Crystal; Case; Functional; d_W-O (new bond, final state) [Å]; d_H-O (new bond, final state) [Å]
alpha-cristobalite SiO₂ (101) surface, single silanol coverage 4.9 /nm²; "reaction O-WCl4* + H2O2 → O-WCl3(OOH)* + HCl (co-reactant's ligand exchange; following O-H* + WCl5 → O-WCl4* + HCl; the grafted W is bonded to one O and one OH of the surface), periodic surface cell, 1.63 nm²"; r2SCAN+rVV10; 1.93; 0.96